compound	system	theory	remark	energy relative to the wurtzite phase [meV per formula unit]
zinc blende AlN co-doped with 16.7% Ga and 16.7% La on the cation sites	relaxed lattice parameters and positions (zero stress), one Al$_{32}$Ga$_8$La$_8$N$_{48}$ SQS, no configurational averaging	DFT (PBEsol)	not checked against measurements; sensitive to the k-mesh or electronic state	27.1
layered hexagonal (held flat) ZnO with Mn on 25% of the cation sites	stress-free, one quasi-random Zn36Mn12O48 cell	DFT (PBEsol)	not checked against measurements; an electronic state is unsure; a structure has almost no gap, so the k-mesh may be too coarse; sensitive to the k-mesh or electronic state	98.4